Task: estimate the r2SCAN result for Y₂₀Ge₁₂C (space group #10).
Answer: band centre from the Fermi level (filled shells, C 2p) -2.05 eV

Q: What does r2SCAN+rVV10 give for BaSn5Te7 (space group Cmcm)?
A: The band centre from the Fermi level (filled shells, Te 5s) is -11.12 eV, the electrons per atom (filled shells, Te 5p) is 4.5 and the band centre from the Fermi level (filled shells, Te 5p) is -2.50 eV.

Q: What does r2SCAN give for Th3P4-type U₃As₄?
A: The band centre from the Fermi level (filled shells, As 4p) is -2.54 eV.

Task: estimate the r2SCAN result for Y₈Si₃SeS₄ (space group #166).
Answer: band centre from the Fermi level (filled shells, S 3p) -4.89 eV

Task: estimate the r2SCAN+rVV10 result for Y2In3PaTe6 (space group C2/m).
Answer: band centre from the Fermi level (filled shells, Pa 5f) -0.69 eV, electrons per atom (filled shells, Te 5s) 1.7, band centre from the Fermi level (filled shells, Te 5s) -11.97 eV, electrons per atom (filled shells, Te 5p) 4.4 and band centre from the Fermi level (filled shells, Te 5p) -3.55 eV

Task: estimate the r2SCAN result for HfTaSi2As2 (space group P4mm).
Answer: band centre from the Fermi level (filled shells, As 4s) -11.17 eV, electrons per atom (filled shells, As 4p) 3.5 and band centre from the Fermi level (filled shells, As 4p) -3.37 eV

Task: estimate the r2SCAN+rVV10 result for La₈SbAs₃Te₄ (space group #166).
Answer: band centre from the Fermi level (filled shells, Sb 5p) -2.42 eV, electrons per atom (filled shells, As 4s) 1.5, band centre from the Fermi level (filled shells, As 4s) -10.59 eV, electrons per atom (filled shells, As 4p) 3.8, band centre from the Fermi level (filled shells, As 4p) -2.61 eV and electrons per atom (filled shells, Te 5s) 1.6

Task: estimate the r2SCAN+rVV10 result for Fr₂EuAgBr₆ (space group #225).
Answer: band centre from the Fermi level (filled shells, Br 4p) -1.86 eV

Task: estimate the r2SCAN result for ErPdAs (space group #62).
Answer: band centre from the Fermi level (filled shells, As 4p) -4.04 eV

Q: What does r2SCAN+rVV10 give for La6TeSe2S3 (space group C2/m)?
A: The band centre from the Fermi level (filled shells, Te 5p) is -3.83 eV, the electrons per atom (filled shells, Se 4p) is 4.5, the band centre from the Fermi level (filled shells, Se 4p) is -4.20 eV, the electrons per atom (filled shells, S 3p) is 4.4 and the band centre from the Fermi level (filled shells, S 3p) is -4.77 eV.

Task: estimate the r2SCAN+rVV10 result for La₄Sb₂PSe (space group #10).
Answer: band centre from the Fermi level (filled shells, Sb 5p) -2.12 eV, electrons per atom (filled shells, P 3p) 3.9, band centre from the Fermi level (filled shells, P 3p) -2.54 eV, electrons per atom (filled shells, Se 4p) 4.5 and band centre from the Fermi level (filled shells, Se 4p) -4.15 eV

Task: estimate the r2SCAN+rVV10 result for PbAc₃Te₂ (space group #71).
Answer: band centre from the Fermi level (filled shells, Ac 5f) -3.01 eV, electrons per atom (filled shells, Te 5s) 1.6, band centre from the Fermi level (filled shells, Te 5s) -12.14 eV, electrons per atom (filled shells, Te 5p) 4.4 and band centre from the Fermi level (filled shells, Te 5p) -3.93 eV

Q: What does r2SCAN give for YScMn₂Ge₂C (space group #8)?
A: The band centre from the Fermi level (filled shells, Ge 4s) is -9.33 eV, the electrons per atom (filled shells, Ge 4p) is 3.2, the band centre from the Fermi level (filled shells, Ge 4p) is -3.29 eV, the electrons per atom (filled shells, C 2p) is 3.4 and the band centre from the Fermi level (filled shells, C 2p) is -3.47 eV.

Task: estimate the r2SCAN+rVV10 result for AgBiSe₃ (space group #63).
Answer: band centre from the Fermi level (filled shells, Se 4p) -3.29 eV

Task: estimate the r2SCAN result for La₂CS (space group #166).
Answer: band centre from the Fermi level (filled shells, S 3p) -3.28 eV

Task: estimate the r2SCAN+rVV10 result for Y₄Bi₃P (space group #65).
Answer: band centre from the Fermi level (filled shells, P 3p) -2.74 eV

Task: estimate the r2SCAN+rVV10 result for Y6GeAs2Te3 (space group C2/m).
Answer: band centre from the Fermi level (filled shells, Te 5p) -4.09 eV

Q: What does r2SCAN give for AgAsSeS (space group #6)?
A: The band centre from the Fermi level (filled shells, Se 4p) is -3.66 eV, the electrons per atom (filled shells, S 3p) is 4.7 and the band centre from the Fermi level (filled shells, S 3p) is -3.42 eV.

Q: What does r2SCAN+rVV10 give for AgIn₃As₂Te₂ (space group #115)?
A: The band centre from the Fermi level (filled shells, Te 5p) is -2.74 eV.

Q: What does r2SCAN give for Pu₃GeC (space group #194)?
A: The band centre from the Fermi level (filled shells, Ge 4p) is -1.91 eV, the electrons per atom (filled shells, C 2p) is 2.8 and the band centre from the Fermi level (filled shells, C 2p) is -3.00 eV.

Task: estimate the r2SCAN result for BaAcPd₂P₂ (space group #164).
Answer: band centre from the Fermi level (filled shells, Pd 4d) -3.07 eV, electrons per atom (filled shells, P 3p) 4.0 and band centre from the Fermi level (filled shells, P 3p) -2.73 eV

Task: estimate the r2SCAN+rVV10 result for La₈Ge₃SbTe₄ (space group #166).
Answer: band centre from the Fermi level (filled shells, Ge 4p) -1.17 eV, electrons per atom (filled shells, Sb 5s) 1.5, band centre from the Fermi level (filled shells, Sb 5s) -9.03 eV, electrons per atom (filled shells, Sb 5p) 3.7, band centre from the Fermi level (filled shells, Sb 5p) -2.14 eV and electrons per atom (filled shells, Te 5s) 1.6

Q: What does r2SCAN+rVV10 give for La₆GeAs₅ (space group #12)?
A: The band centre from the Fermi level (filled shells, Ge 4p) is -0.61 eV, the electrons per atom (filled shells, As 4s) is 1.6, the band centre from the Fermi level (filled shells, As 4s) is -9.47 eV, the electrons per atom (filled shells, As 4p) is 3.9 and the band centre from the Fermi level (filled shells, As 4p) is -1.52 eV.

Q: What does r2SCAN+rVV10 give for TiSb3S8 (space group R-3m)?
A: The band centre from the Fermi level (filled shells, S 3p) is -3.18 eV.